DFT results

monoclinic HfO2 (P21/c), F on O's site next to Ti on Hf's site, charge -1, spin 1, on the O site with 3 Hf at a mean 2.08 Å, about C1 symmetry, nucleus: O with 2 Hf at 1.98 to 2.06 Å and 1 Ti at 2.13 Å, 2.13 Å from the atom with the most spin; PBEsol on HSE06 geometries (remark: the sign means little, as η is near 1); ¹⁷O quadrupole coupling constant 0.35 MHz